formula; symmetry; functional; pressure shift rate of the highest-frequency vibrational mode [cm-1/GPa]; mode Grüneisen parameter γ of the highest optical phonon; lowest mode Grüneisen constant from 50 cm-1 upwards; K [GPa]
hocartite (Ag₂FeSnS₄); -; DFT-r2SCAN; 5.8; 1.11; -1.2; 61
triclinic Tl₂SiS₃; P1̄; r2SCAN+rVV10; 5.5; 0.21; 0.04; 21
rhombohedral CsPt₂Se₃; R3̄m; r2SCAN+rVV10; 3.0; 0.37; -0.1; 29
orthorhombic MgPtSi; Pnma; DFT-r2SCAN; 6.1; 2.00; 1.3; 128
pyrochlore thulium titanate; -; DFT-r2SCAN; 4.6; 1.22; 0.0; 212
V2Se9; C2/c; r2SCAN+rVV10; 3.1; 0.16; -0.06; 18
orthorhombic HfVP; Pnma; DFT-r2SCAN; 3.7; 1.75; 1.3; 195
tetragonal BeCdSn₂P₄; I4̄; DFT-r2SCAN; 14.1; 1.95; -0.8; 72